Formula	System	Theory	Remark	Result
SiH₂I₂* dissociation into SiH₂I* and I* on the Si-terminated (112) surface of tetragonal WSi₂ with 6.4 preadsorbed Br atoms per nm²	surface cell area 1.24 nm²	rev-vdW-DF2	not checked against measurements; the surface itself rearranges; the layer rearranges into a higher form than its reference, and a lower one may exist; the layer has a lower arrangement that the search missed	energy change of the surface reaction, each species adsorbed on its own 0.36 eV
decomposition of CH₃CHC* into CH₂CHC* and H* over Si/Ti-terminated TiSi₂(131) in the C54 phase (lattice constants ordered a < b < c)	-	optB88-vdW//rev-vdW-DF2	not checked against measurements	energy change of the surface reaction, each species adsorbed on its own 0.11 eV
the reaction H2O* → OH* + H* on Ir(211) precovered with 1.6 (Cp) per nm²	1.82 nm² cell	RPBE//rev-vdW-DF2	not checked against measurements	energy change of the surface reaction, each species adsorbed on its own -0.65 eV
α-cristobalite SiO₂(101) surface with 4.9 single silanol groups/nm²	reaction O-H* + O-Sn(NMe2)3* → (O)2Sn(NMe2)2* + HNMe2 (later ligand exchange; following O-H* + Sn(NMe2)4 → O-Sn(NMe2)3* + HNMe2; the grafted Sn is bonded to one O of the surface), 1.63 nm² supercell	rev-vdW-DF2//r²SCAN+rVV10	not checked against measurements	energy of reaction including desorption of the gaseous product 0.08 eV; ΔEr (to separated products, best site found) -0.05 eV; ΔEr to the adsorbed state, before desorption -0.16 eV; ΔE_des (gaseous product) 0.23 eV
clean Si(001)-(2×1)	reaction C (second layer) + Si (top layer) → C (top layer) + Si (second layer) (direct exchange between the top two layers; the two bonded atoms swap places directly, with no adatom or vacancy to help), 2.36 nm² surface cell	HSE06-D3(BJ)//r²SCAN+rVV10	not checked against measurements; a bare dimer is flat rather than buckled in some state; the reference surface relaxed to a lower form	ΔE_rxn -0.45 eV; E_rxn to the product, at the best site located -0.59 eV
amorphous CaMgSi2O6	reaction Si-O + HF → Si-F + H-O of one molecule with one Si-O bond, at one 1.67 Å bond picked as typical, with the attacked Si bonded to 4 O, and the leaving O to 2 Si and 1 Ca at angles of 88° and 111° to the bond	PBE0-D3(BJ) on r²SCAN+rVV10 geometries	the same calculation in r2SCAN+rVV10 missed its lab check on reaction energies; a learned potential made the glass; other bonds change too; the search is unsure in glasses with a metal	product-state energy with the free molecule plus empty glass as the zero of energy (negative = more stable) -0.22 eV
unpassivated GaP(110) surface	etch step (*F)(*PF)GaF2 → the surface without it + GaF3(g) (GaF3 leaving; once the site has reacted with 3 F2), 1.25 nm² surface cell	HSE06-D3(BJ)//r²SCAN+rVV10	not checked against measurements	reaction energy with the separated products as the final state 1.86 eV; E_des(product) 1.91 eV
bond scission of adsorbed Al(CH₂CHCH₂)(CH₃)₂ that gives Al(CH₃)₂* and CH₂CHCH₂* on the Al-terminated (101̄1) surface of Ni₂Al₃	-	rev-vdW-DF2	this method puts whole depositions too far uphill	energy change of the surface reaction, each species adsorbed on its own -0.34 eV
step Si(CH₃)₂(CHCH₂)* → Si(CH₃)₂* + CH₂CH* on the (001) surface of η2-CuAl (b < c < a) with Al/Cu termination	-	r²SCAN+rVV10//rev-vdW-DF2	not checked against measurements	energy change of the surface reaction, each species adsorbed on its own 1.04 eV
hydroxylated monoclinic HfO2(-111), with 2.3 terminal OH, 2.3 bridging OH and 2.3 H2O per nm²	reaction O-H* + MgCp2 → O-Mg(C5H5)* + CpH (first ligand exchange), 1.31 nm² cell	RPBE//r²SCAN+rVV10	not checked against measurements	reaction energy from separated reactants to separated products -0.57 eV; ΔE_rxn from the separated reactants to the adsorbed products, prior to desorption -0.29 eV; energy required to desorb the gaseous product -0.27 eV
fluorinated monoclinic ZrO2(-111), with 18.0 F per nm²	ligand transfer F* + TiCl4 → Cl* + TiFCl3, which hands Cl to a top Zr atom (originally bonded to 5 F and 3 O; already with 2 Cl in place of as many F), 1.33 nm² cell	HSE06-D3(BJ)//r²SCAN+rVV10	not checked against measurements; other bonds change too; the ligand ends on another atom; the starting surface has a lower form; the surface is metastable, as it has a lower form	reaction energy from the separated reactants to the separated products 0.15 eV
reaction Hf(cyclo[CCHCHCHCH])(N(CH3)2)3* → Hf(N(CH3)2)3* + cyclo[CCHCHCHCH]* on Si-terminated HfSi(210) (axes b < c < a)	-	rev-vdW-DF2	this method puts whole depositions too far uphill; an adsorbate's ring lies on the surface, and has nearly left its metal	energy change of the surface reaction, each species adsorbed on its own -0.33 eV
CH₃CH₂I* → CH₂CH₂I* + H* on Rh(111) precovered with 9.9 CO/nm²	surface cell area 1.01 nm²	RPBE//rev-vdW-DF2	not checked against measurements	energy change of the surface reaction, each species adsorbed on its own 1.51 eV
reaction Ru(EtCp)(dmpd)* + O* → Ru(dmpd)* + cyclo[C(CH2CH3)CHCH(O)CHCH]* on Ru(10-11)	dmpd: 2,4-dimethylpentadienyl	r²SCAN+rVV10//rev-vdW-DF2	this method puts whole depositions too far uphill	energy change of the surface reaction, each species adsorbed on its own -2.41 eV
dissociation of adsorbed RuH(PF₃)₃ into adsorbed Ru(PF₃)₃ and H on the Al/Ru-terminated RuAl(110) surface	-	rev-vdW-DF2	this method puts whole depositions too far uphill	energy change of the surface reaction, each species adsorbed on its own -0.22 eV
surface reaction cyclo[CH(SiH)CHCHCHCH]* → (C5H5)* + SiH* over the Si-terminated (110) plane of Mo₅Si₃	-	RPBE//rev-vdW-DF2	not checked against measurements	energy change of the surface reaction, each species adsorbed on its own 0.41 eV
CH₃CH₂I* → CH₃CHI* + H* on Mo(110) precovered with 10.7 CO/nm²	surface cell area 1.12 nm²	optB88-vdW//rev-vdW-DF2	not checked against measurements; the layer rearranges into a higher form than its reference, and a lower one may exist; an adsorbed state may be short-lived	energy change of the surface reaction, each species adsorbed on its own 0.96 eV
MoOCl₄* + SiI₃* → MoOCl₃* + SiClI₃* on the Mo/Si-terminated tetragonal MoSi₂(110) surface	-	rev-vdW-DF2	this method puts whole depositions too far uphill	energy change of the surface reaction, each species adsorbed on its own -0.24 eV
α-AlF3(01-12) at its sixfold site	ligand transfer F* + Sn(acac)2 → acac* + SnF(acac), which hands acac to a top Al atom (originally bonded to 6 F), 1.92 nm² cell	r²SCAN+rVV10	not checked against measurements; the product has a lower form	reaction energy from the separated reactants to the separated products -1.02 eV; E_des(product) 2.77 eV
bare TiN film surface, (100) orientation	reaction TiCl4 → TiCl3* + Cl* (dissociative adsorption), 1.16 nm² surface cell	rev-vdW-DF2//r²SCAN+rVV10	not checked against measurements; a structure isn't fully relaxed	energy of the product relative to the separated reactants -2.78 eV
bare amorphous Al2O3	etch step COF2(g) → COF (on 1 Al and 1 O) + F (on 1 Al), with the surface's O-Al parted (COF2 breaking its C-F bond), 1.11 nm² cell	r²SCAN+rVV10	not checked against measurements; one patch of a glass that a learned potential made	E(product) − E(separated reactants) -1.87 eV
reaction SiH₂Cl₂* → SiH₂Cl* + Cl* on Ni/Si-terminated NiSi(111) precovered with 1.9 (Cp) per nm²	surface cell area 1.54 nm²	RPBE//rev-vdW-DF2	not checked against measurements; an adsorbed state may be short-lived	energy change of the surface reaction, each species adsorbed on its own -1.38 eV
(010)-oriented β-Ga₂O₃ with a hydroxylated surface, 5.8 terminal and 5.8 bridge-bonded OH per nm²	reaction O-H* + O-GaCl2* → (O)2GaCl* + HCl (later ligand exchange; following O-H* + GaCl3 → O-GaCl2* + HCl; the grafted Ga is bonded to one O and two OH of the surface), 1.37 nm² surface cell	r²SCAN+rVV10	not checked against measurements	energy change of reaction, final state = separated products 1.81 eV; best-site reaction energy, products separated 1.62 eV; energy of reaction to the adsorbed products (desorption not included) 1.38 eV; energy required to desorb the gaseous product 0.44 eV
hydrogenated amorphous silicon carbide (SiC:H) with 42% H (modelled as Si40C44H60)	reaction Si-H + H2S → Si-SH + H2 of one molecule with one Si-H bond, mean over 3 typical bonds	r²SCAN+rVV10	this method missed its lab check on reaction energies; the glass is a bond-switching model	energy of reaction (referenced to the free gas and pristine glass, with the byproduct desorbed to the gas phase, negative when favorable) 0.38 eV
dissociation of adsorbed Si₂H₆ into adsorbed SiH₃SiH₂ and H on the I-covered, Si-terminated Mo₃Si(110) surface (5.9 I nm⁻²)	surface cell area 1.35 nm²	optB88-vdW//rev-vdW-DF2	not checked against measurements; it may split as it lands	energy change of the surface reaction, each species adsorbed on its own 0.39 eV
decomposition of Rh(C₂H₄)₂* to Rh(C₂H₄)* + C₂H₄* on AlCl-covered Al/Rh-terminated RhAl(110) at 5.9 AlCl/nm²	surface cell area 1.01 nm²	RPBE//rev-vdW-DF2	this method puts whole depositions too far uphill; an adsorbed state may be short-lived	energy change of the surface reaction, each species adsorbed on its own -0.67 eV
Ge(110), with one F on each top Ge atom	etch step (*Ge)GeF3 + H2O(g) → *GeH + GeF3(OH)(g) (H2O breaking the last Ge-Ge back bond; once the site has reacted with 2 F2), 1.36 nm² cell	rev-vdW-DF2//r²SCAN+rVV10	not checked against measurements; may include the relief of strain in an etched pit; other bonds change too	reaction energy from separated reactants to separated products -0.14 eV; ΔE (separated reactants → adsorbed products) -0.61 eV; E_des of the gaseous product 0.47 eV
reaction SiH₄* + I* -> SiH₃* + HI* on silicon-terminated TaSi₂(101̄2) precovered with 6.5 I/nm²	surface cell area 1.53 nm²	optB88-vdW//rev-vdW-DF2	not checked against measurements; the surface itself rearranges; an adsorbed state may be short-lived; the layer rearranges into a higher form than its reference, and a lower one may exist; the search may have missed a lower arrangement of the layer	energy change of the surface reaction, each species adsorbed on its own 0.79 eV
H/AlN(0001)	reaction Ga(C2H5)3(g) + H* → Ga(C2H5)2* + C2H6(g) (exchange with a surface group; the molecule's C atom bonds to the surface group's H atom, and the rest of the molecule stays on the surface) at a surface Al atom, 0.75 ML H coverage, 1.00 nm² surface cell	rev-vdW-DF2//r²SCAN+rVV10	not checked against measurements; other bonds change too	reaction energy from separated reactants to separated products -2.36 eV; ΔE_rxn from the separated reactants to the adsorbed products, prior to desorption -2.89 eV; energy required to desorb the gaseous product 0.53 eV
bare NiO(100)	ligand transfer O* + CCl4 → O-CCl3* + Cl*, which hands Cl to a top Ni atom (originally bonded to 5 O), 1.38 nm² cell	HSE06-D3(BJ)//r²SCAN+rVV10	not checked against measurements; other bonds change too	E(product) − E(separated reactants) -0.33 eV
bare Cu(100) facet	reaction ZnEt2 → ZnEt* + Et* (dissociative adsorption), 1.01 nm² surface cell	rev-vdW-DF2//r²SCAN+rVV10	not checked against measurements	energy of the product relative to the separated reactants -1.15 eV; energy of the product at the best site found, relative to the separated reactants -1.29 eV
amorphous Nb2O5	reaction Nb-O + HBr → Nb-Br + H-O of one molecule with one Nb-O bond, lowest found in a search over such bonds	PBE0-D3(BJ) on r²SCAN+rVV10 geometries	the same calculation in r2SCAN+rVV10 missed its lab check on reaction energies; a learned potential made the glass; the search is unsure in glasses with a metal; the attacked bond doesn't fully break	product-state energy with the free molecule plus empty glass as the zero of energy (negative = more stable) -1.08 eV